Computed values

Q: What does a collision-limit estimate on r²SCAN-D4//PBE0-D3(BJ) give for the gas-phase reaction Ta(NtBu)(NH2)3 → Ta(NtBu)(NH2)2 + NH2 (remark: not checked against measurements)?
A: The upper-bound log10 k(p→∞) at 200 °C, with k in s⁻¹ is -26.4, the upper-bound log10 k(p→∞) at 300 °C, with k in s⁻¹ is -18.5 and the upper-bound log10 k(p→∞) at 400 °C, with k in s⁻¹ is -13.0.

Q: What does a collision-limit estimate on r²SCAN-D4//PBE0-D3(BJ) give for the gas-phase reaction In(NEtMe) → In + NEtMe (remark: not checked against measurements; spin-orbit coupling is treated only roughly)?
A: The upper-bound log10 k(p→∞) at 200 °C, with k in s⁻¹ is -8.7, the upper-bound log10 k(p→∞) at 300 °C, with k in s⁻¹ is -4.4 and the upper-bound log10 k(p→∞) at 400 °C, with k in s⁻¹ is -1.3.

Task: estimate the a collision-limit estimate on ωB97M-V//PBE0-D3(BJ) result for the gas-phase reaction Ti(C5Me5)(NMe2)3 → Ti(C5Me5)(NMe2)2 + NMe2 (remark: not checked against measurements).
Answer: upper-bound log10 k(p→∞) at 200 °C, with k in s⁻¹ -6.8, upper-bound log10 k(p→∞) at 300 °C, with k in s⁻¹ -2.0 and upper-bound log10 k(p→∞) at 400 °C, with k in s⁻¹ 1.3

Task: estimate the a collision-limit estimate on CCSD(T)//PBE0-D3(BJ) result for the gas-phase reaction Pt(CO)3(PF3) → Pt(CO)3 + PF3 (remark: not checked against measurements).
Answer: upper-bound log10 k(p→∞) at 200 °C, with k in s⁻¹ 10.3, upper-bound log10 k(p→∞) at 300 °C, with k in s⁻¹ 11.8 and upper-bound log10 k(p→∞) at 400 °C, with k in s⁻¹ 12.8